Ge2 Ni1 Sr1 in Cmcm, r2SCAN structure, axes c < a < b | r2SCAN + SOC + Boltzmann transport with a constant mean free path (remark: not checked against measurements) | three-axis-averaged transverse orbital Δρ/ρ(0) at Bℓ = 100 T nm (ℓ the mean free path): 1.8 % | three-axis-averaged transverse orbital Δρ/ρ(0) at Bℓ = 1000 T nm (ℓ the mean free path): 51 % | orbital Δρ∥/ρ0 averaged over three axes at Bℓ = 100 T·nm: 0.78 % | orbital Δρ∥/ρ0 averaged over three axes at Bℓ = 1000 T·nm: 17 %
α-LuAlB4, r2SCAN structure, axes c < a < b | HSE06 + Boltzmann transport with a constant mean free path (remark: not checked against measurements) | three-axis-averaged transverse orbital Δρ/ρ(0) at Bℓ = 100 T nm (ℓ the mean free path): 4.4 % | three-axis-averaged transverse orbital Δρ/ρ(0) at Bℓ = 1000 T nm (ℓ the mean free path): 71 % | orbital Δρ∥/ρ0 averaged over three axes at Bℓ = 100 T·nm: 2.2 % | orbital Δρ∥/ρ0 averaged over three axes at Bℓ = 1000 T·nm: 23 %
Li1 Rh2 Si2 in P4/mbm, r2SCAN structure | PBEsol + Boltzmann transport with a constant mean free path (remark: not checked against measurements) | three-axis-averaged transverse orbital Δρ/ρ(0) at Bℓ = 100 T nm (ℓ the mean free path): 1.9 % | three-axis-averaged transverse orbital Δρ/ρ(0) at Bℓ = 1000 T nm (ℓ the mean free path): 41 % | orbital Δρ∥/ρ0 averaged over three axes at Bℓ = 100 T·nm: 0.99 % | orbital Δρ∥/ρ0 averaged over three axes at Bℓ = 1000 T·nm: 20 %
Ge1 Ni1 Ta1 in Pnma, r2SCAN structure, axes b < a < c | HSE06 + Boltzmann transport with a constant mean free path (remark: not checked against measurements) | three-axis-averaged transverse orbital Δρ/ρ(0) at Bℓ = 100 T nm (ℓ the mean free path): 1.5 % | three-axis-averaged transverse orbital Δρ/ρ(0) at Bℓ = 1000 T nm (ℓ the mean free path): 37 % | orbital Δρ∥/ρ0 averaged over three axes at Bℓ = 100 T·nm: 0.86 % | orbital Δρ∥/ρ0 averaged over three axes at Bℓ = 1000 T·nm: 21 %
Al1 Ca1 Pd1 in Pbcm, r2SCAN structure, axes c < a < b | LAK + Boltzmann transport with a constant mean free path (remark: not checked against measurements) | three-axis-averaged transverse orbital Δρ/ρ(0) at Bℓ = 100 T nm (ℓ the mean free path): 1.8 % | three-axis-averaged transverse orbital Δρ/ρ(0) at Bℓ = 1000 T nm (ℓ the mean free path): 52 % | orbital Δρ∥/ρ0 averaged over three axes at Bℓ = 100 T·nm: 0.55 % | orbital Δρ∥/ρ0 averaged over three axes at Bℓ = 1000 T·nm: 11 %
L21 CuAuZn2, r2SCAN structure | r2SCAN + SOC + Boltzmann transport with a constant mean free path (remark: not checked against measurements; the lattice has imaginary phonons at 295 K in one or more functionals) | three-axis-averaged transverse orbital Δρ/ρ(0) at Bℓ = 100 T nm (ℓ the mean free path): 0.38 % | three-axis-averaged transverse orbital Δρ/ρ(0) at Bℓ = 1000 T nm (ℓ the mean free path): 16 % | orbital Δρ∥/ρ0 averaged over three axes at Bℓ = 100 T·nm: 0.19 % | orbital Δρ∥/ρ0 averaged over three axes at Bℓ = 1000 T·nm: 8.8 %
Lu1 Rh1 in Pm-3m, r2SCAN structure | r2SCAN + Boltzmann transport with a constant mean free path (remark: not checked against measurements) | three-axis-averaged transverse orbital Δρ/ρ(0) at Bℓ = 100 T nm (ℓ the mean free path): 3.7 % | three-axis-averaged transverse orbital Δρ/ρ(0) at Bℓ = 1000 T nm (ℓ the mean free path): 67 % | orbital Δρ∥/ρ0 averaged over three axes at Bℓ = 100 T·nm: 0.31 % | orbital Δρ∥/ρ0 averaged over three axes at Bℓ = 1000 T·nm: 3.7 %
La3 N6 V2 in I4/mmm, r2SCAN structure | LAK + Boltzmann transport with a constant mean free path (remark: not checked against measurements) | three-axis-averaged transverse orbital Δρ/ρ(0) at Bℓ = 100 T nm (ℓ the mean free path): 1.1 % | three-axis-averaged transverse orbital Δρ/ρ(0) at Bℓ = 1000 T nm (ℓ the mean free path): 39 % | orbital Δρ∥/ρ0 averaged over three axes at Bℓ = 100 T·nm: 0.53 % | orbital Δρ∥/ρ0 averaged over three axes at Bℓ = 1000 T·nm: 10 %
monoclinic TaTe2 in C2/m, r2SCAN structure, axes b < c < a | r2SCAN + SOC + Boltzmann transport with a constant mean free path (remark: not checked against measurements; without dispersion, so weakly bound layers or chains may lie too far apart) | three-axis-averaged transverse orbital Δρ/ρ(0) at Bℓ = 100 T nm (ℓ the mean free path): 2.8 % | three-axis-averaged transverse orbital Δρ/ρ(0) at Bℓ = 1000 T nm (ℓ the mean free path): 68 % | orbital Δρ∥/ρ0 averaged over three axes at Bℓ = 100 T·nm: 1.6 % | orbital Δρ∥/ρ0 averaged over three axes at Bℓ = 1000 T·nm: 28 %
Ba1 Cd1 Ge1 in P6_3/mmc, r2SCAN structure | HSE06 + Boltzmann transport with a constant mean free path (remark: not checked against measurements; its Fermi surface is small, so slight doping could change this greatly) | three-axis-averaged transverse orbital Δρ/ρ(0) at Bℓ = 100 T nm (ℓ the mean free path): 4.5 % | three-axis-averaged transverse orbital Δρ/ρ(0) at Bℓ = 1000 T nm (ℓ the mean free path): 250 % | orbital Δρ∥/ρ0 averaged over three axes at Bℓ = 100 T·nm: 0.17 % | orbital Δρ∥/ρ0 averaged over three axes at Bℓ = 1000 T·nm: 2.3 %
B2 Ir5 Mg2 Ti1 in P4/mbm, r2SCAN structure | LAK + Boltzmann transport with a constant mean free path (remark: not checked against measurements) | three-axis-averaged transverse orbital Δρ/ρ(0) at Bℓ = 100 T nm (ℓ the mean free path): 2.8 % | three-axis-averaged transverse orbital Δρ/ρ(0) at Bℓ = 1000 T nm (ℓ the mean free path): 61 % | orbital Δρ∥/ρ0 averaged over three axes at Bℓ = 100 T·nm: 1.2 % | orbital Δρ∥/ρ0 averaged over three axes at Bℓ = 1000 T·nm: 21 %
Au1 Ni3 Si6 in R-3m, r2SCAN structure | PBEsol + Boltzmann transport with a constant mean free path (remark: not checked against measurements) | three-axis-averaged transverse orbital Δρ/ρ(0) at Bℓ = 100 T nm (ℓ the mean free path): 1.3 % | three-axis-averaged transverse orbital Δρ/ρ(0) at Bℓ = 1000 T nm (ℓ the mean free path): 50 % | orbital Δρ∥/ρ0 averaged over three axes at Bℓ = 100 T·nm: 0.97 % | orbital Δρ∥/ρ0 averaged over three axes at Bℓ = 1000 T·nm: 34 %
Hf1 Ni1 Si1 in Pnma, r2SCAN structure, axes b < a < c | r2SCAN + SOC + Boltzmann transport with a constant mean free path (remark: not checked against measurements) | three-axis-averaged transverse orbital Δρ/ρ(0) at Bℓ = 100 T nm (ℓ the mean free path): 4.8 % | three-axis-averaged transverse orbital Δρ/ρ(0) at Bℓ = 1000 T nm (ℓ the mean free path): 140 % | orbital Δρ∥/ρ0 averaged over three axes at Bℓ = 100 T·nm: 1.2 % | orbital Δρ∥/ρ0 averaged over three axes at Bℓ = 1000 T·nm: 13 %
Sc3PbB in Pm-3m, r2SCAN structure | LAK + Boltzmann transport with a constant mean free path (remark: not checked against measurements) | three-axis-averaged transverse orbital Δρ/ρ(0) at Bℓ = 100 T nm (ℓ the mean free path): 8.3 % | three-axis-averaged transverse orbital Δρ/ρ(0) at Bℓ = 1000 T nm (ℓ the mean free path): 170 % | orbital Δρ∥/ρ0 averaged over three axes at Bℓ = 100 T·nm: 4.2 % | orbital Δρ∥/ρ0 averaged over three axes at Bℓ = 1000 T·nm: 43 %
Ca1 Ga1 Pt1 in Pnma, r2SCAN structure, axes b < a < c | r2SCAN + Boltzmann transport with a constant mean free path (remark: not checked against measurements) | three-axis-averaged transverse orbital Δρ/ρ(0) at Bℓ = 100 T nm (ℓ the mean free path): 4.0 % | three-axis-averaged transverse orbital Δρ/ρ(0) at Bℓ = 1000 T nm (ℓ the mean free path): 74 % | orbital Δρ∥/ρ0 averaged over three axes at Bℓ = 100 T·nm: 2.1 % | orbital Δρ∥/ρ0 averaged over three axes at Bℓ = 1000 T·nm: 34 %
Cu1 Mg4 Y1 in Cmmm, r2SCAN structure, axes c < a < b | r2SCAN + Boltzmann transport with a constant mean free path (remark: not checked against measurements) | three-axis-averaged transverse orbital Δρ/ρ(0) at Bℓ = 100 T nm (ℓ the mean free path): 8.2 % | three-axis-averaged transverse orbital Δρ/ρ(0) at Bℓ = 1000 T nm (ℓ the mean free path): 110 % | orbital Δρ∥/ρ0 averaged over three axes at Bℓ = 100 T·nm: 4.3 % | orbital Δρ∥/ρ0 averaged over three axes at Bℓ = 1000 T·nm: 38 %
Hg1 Sr1 in Pm-3m, r2SCAN structure | LAK + Boltzmann transport with a constant mean free path (remark: not checked against measurements) | three-axis-averaged transverse orbital Δρ/ρ(0) at Bℓ = 100 T nm (ℓ the mean free path): 1.3 % | three-axis-averaged transverse orbital Δρ/ρ(0) at Bℓ = 1000 T nm (ℓ the mean free path): 32 % | orbital Δρ∥/ρ0 averaged over three axes at Bℓ = 100 T·nm: 0.42 % | orbital Δρ∥/ρ0 averaged over three axes at Bℓ = 1000 T·nm: 8.7 %
Pt2Si3 in P63/mmc, r2SCAN structure | LAK + Boltzmann transport with a constant mean free path (remark: not checked against measurements) | three-axis-averaged transverse orbital Δρ/ρ(0) at Bℓ = 100 T nm (ℓ the mean free path): 1.4 % | three-axis-averaged transverse orbital Δρ/ρ(0) at Bℓ = 1000 T nm (ℓ the mean free path): 32 % | orbital Δρ∥/ρ0 averaged over three axes at Bℓ = 100 T·nm: 0.39 % | orbital Δρ∥/ρ0 averaged over three axes at Bℓ = 1000 T·nm: 7.7 %
E-phase TiNiSi, r2SCAN structure, axes b < a < c | PBEsol + Boltzmann transport with a constant mean free path (remark: not checked against measurements) | three-axis-averaged transverse orbital Δρ/ρ(0) at Bℓ = 100 T nm (ℓ the mean free path): 3.9 % | three-axis-averaged transverse orbital Δρ/ρ(0) at Bℓ = 1000 T nm (ℓ the mean free path): 110 % | orbital Δρ∥/ρ0 averaged over three axes at Bℓ = 100 T·nm: 1.5 % | orbital Δρ∥/ρ0 averaged over three axes at Bℓ = 1000 T·nm: 20 %
Ga2 Mg1 in Pbam, r2SCAN structure, axes c < a < b | r2SCAN + SOC + Boltzmann transport with a constant mean free path (remark: not checked against measurements) | three-axis-averaged transverse orbital Δρ/ρ(0) at Bℓ = 100 T nm (ℓ the mean free path): 4.7 % | three-axis-averaged transverse orbital Δρ/ρ(0) at Bℓ = 1000 T nm (ℓ the mean free path): 96 % | orbital Δρ∥/ρ0 averaged over three axes at Bℓ = 100 T·nm: 1.4 % | orbital Δρ∥/ρ0 averaged over three axes at Bℓ = 1000 T·nm: 15 %
epsilon1-Cu3Ge in Pmmn, r2SCAN structure, axes a < c < b | r2SCAN + Boltzmann transport with a constant mean free path (remark: not checked against measurements) | three-axis-averaged transverse orbital Δρ/ρ(0) at Bℓ = 100 T nm (ℓ the mean free path): 2.3 % | three-axis-averaged transverse orbital Δρ/ρ(0) at Bℓ = 1000 T nm (ℓ the mean free path): 43 % | orbital Δρ∥/ρ0 averaged over three axes at Bℓ = 100 T·nm: 1.2 % | orbital Δρ∥/ρ0 averaged over three axes at Bℓ = 1000 T·nm: 21 %
B2 Rh6 Sn5 in P-62m, r2SCAN structure | HSE06 + Boltzmann transport with a constant mean free path (remark: not checked against measurements) | three-axis-averaged transverse orbital Δρ/ρ(0) at Bℓ = 100 T nm (ℓ the mean free path): 3.6 % | three-axis-averaged transverse orbital Δρ/ρ(0) at Bℓ = 1000 T nm (ℓ the mean free path): 82 % | orbital Δρ∥/ρ0 averaged over three axes at Bℓ = 100 T·nm: 2.0 % | orbital Δρ∥/ρ0 averaged over three axes at Bℓ = 1000 T·nm: 20 %
C54 TiGe2, r2SCAN structure, axes a < b < c | r2SCAN + SOC + Boltzmann transport with a constant mean free path (remark: not checked against measurements) | three-axis-averaged transverse orbital Δρ/ρ(0) at Bℓ = 100 T nm (ℓ the mean free path): 0.71 % | three-axis-averaged transverse orbital Δρ/ρ(0) at Bℓ = 1000 T nm (ℓ the mean free path): 27 % | orbital Δρ∥/ρ0 averaged over three axes at Bℓ = 100 T·nm: 0.32 % | orbital Δρ∥/ρ0 averaged over three axes at Bℓ = 1000 T·nm: 11 %
Cu2 In1 Zr1 in Fm-3m, r2SCAN structure | PBEsol + Boltzmann transport with a constant mean free path (remark: not checked against measurements) | three-axis-averaged transverse orbital Δρ/ρ(0) at Bℓ = 100 T nm (ℓ the mean free path): 0.21 % | three-axis-averaged transverse orbital Δρ/ρ(0) at Bℓ = 1000 T nm (ℓ the mean free path): 11 % | orbital Δρ∥/ρ0 averaged over three axes at Bℓ = 100 T·nm: 0.27 % | orbital Δρ∥/ρ0 averaged over three axes at Bℓ = 1000 T·nm: 14 %
Al4 Ba7 Ge9 in Fmm2, r2SCAN structure, axes c < a < b | r2SCAN + SOC + Boltzmann transport with a constant mean free path (remark: not checked against measurements) | three-axis-averaged transverse orbital Δρ/ρ(0) at Bℓ = 100 T nm (ℓ the mean free path): 3.5 % | three-axis-averaged transverse orbital Δρ/ρ(0) at Bℓ = 1000 T nm (ℓ the mean free path): 100 % | orbital Δρ∥/ρ0 averaged over three axes at Bℓ = 100 T·nm: 1.2 % | orbital Δρ∥/ρ0 averaged over three axes at Bℓ = 1000 T·nm: 21 %
CsCl-type MgRh in Pm-3m, r2SCAN structure | r2SCAN + SOC + Boltzmann transport with a constant mean free path (remark: not checked against measurements) | three-axis-averaged transverse orbital Δρ/ρ(0) at Bℓ = 100 T nm (ℓ the mean free path): 0.33 % | three-axis-averaged transverse orbital Δρ/ρ(0) at Bℓ = 1000 T nm (ℓ the mean free path): 17 % | orbital Δρ∥/ρ0 averaged over three axes at Bℓ = 100 T·nm: 0.050 % | orbital Δρ∥/ρ0 averaged over three axes at Bℓ = 1000 T·nm: 1.9 %
phi-AgIn2 in I4/mcm, r2SCAN structure | LAK + Boltzmann transport with a constant mean free path (remark: not checked against measurements) | three-axis-averaged transverse orbital Δρ/ρ(0) at Bℓ = 100 T nm (ℓ the mean free path): 3.5 % | three-axis-averaged transverse orbital Δρ/ρ(0) at Bℓ = 1000 T nm (ℓ the mean free path): 74 % | orbital Δρ∥/ρ0 averaged over three axes at Bℓ = 100 T·nm: 2.0 % | orbital Δρ∥/ρ0 averaged over three axes at Bℓ = 1000 T·nm: 33 %
L12 LuPt3 in Pm-3m, r2SCAN structure | LAK + Boltzmann transport with a constant mean free path (remark: not checked against measurements) | three-axis-averaged transverse orbital Δρ/ρ(0) at Bℓ = 100 T nm (ℓ the mean free path): 0.88 % | three-axis-averaged transverse orbital Δρ/ρ(0) at Bℓ = 1000 T nm (ℓ the mean free path): 27 % | orbital Δρ∥/ρ0 averaged over three axes at Bℓ = 100 T·nm: 0.67 % | orbital Δρ∥/ρ0 averaged over three axes at Bℓ = 1000 T·nm: 28 %
Bi1 Zr1 in Cmcm, r2SCAN structure, axes a < b < c | r2SCAN + Boltzmann transport with a constant mean free path (remark: not checked against measurements) | three-axis-averaged transverse orbital Δρ/ρ(0) at Bℓ = 100 T nm (ℓ the mean free path): 1.2 % | three-axis-averaged transverse orbital Δρ/ρ(0) at Bℓ = 1000 T nm (ℓ the mean free path): 33 % | orbital Δρ∥/ρ0 averaged over three axes at Bℓ = 100 T·nm: 0.40 % | orbital Δρ∥/ρ0 averaged over three axes at Bℓ = 1000 T·nm: 8.2 %
Sb3 Zn1 Zr5 in P6_3/mcm, r2SCAN structure | LAK + Boltzmann transport with a constant mean free path (remark: not checked against measurements) | three-axis-averaged transverse orbital Δρ/ρ(0) at Bℓ = 100 T nm (ℓ the mean free path): 4.0 % | three-axis-averaged transverse orbital Δρ/ρ(0) at Bℓ = 1000 T nm (ℓ the mean free path): 51 % | orbital Δρ∥/ρ0 averaged over three axes at Bℓ = 100 T·nm: 1.8 % | orbital Δρ∥/ρ0 averaged over three axes at Bℓ = 1000 T·nm: 21 %
Ni5 P3 Sr1 in Cmcm, r2SCAN structure, axes a < c < b | r2SCAN + Boltzmann transport with a constant mean free path (remark: not checked against measurements) | three-axis-averaged transverse orbital Δρ/ρ(0) at Bℓ = 100 T nm (ℓ the mean free path): 2.5 % | three-axis-averaged transverse orbital Δρ/ρ(0) at Bℓ = 1000 T nm (ℓ the mean free path): 61 % | orbital Δρ∥/ρ0 averaged over three axes at Bℓ = 100 T·nm: 1.2 % | orbital Δρ∥/ρ0 averaged over three axes at Bℓ = 1000 T·nm: 17 %
L21 Ni2ZrAl, r2SCAN structure | r2SCAN + SOC + Boltzmann transport with a constant mean free path (remark: not checked against measurements; the lattice has imaginary phonons at 295 K in one or more functionals) | three-axis-averaged transverse orbital Δρ/ρ(0) at Bℓ = 100 T nm (ℓ the mean free path): 1.2 % | three-axis-averaged transverse orbital Δρ/ρ(0) at Bℓ = 1000 T nm (ℓ the mean free path): 40 % | orbital Δρ∥/ρ0 averaged over three axes at Bℓ = 100 T·nm: 0.69 % | orbital Δρ∥/ρ0 averaged over three axes at Bℓ = 1000 T·nm: 12 %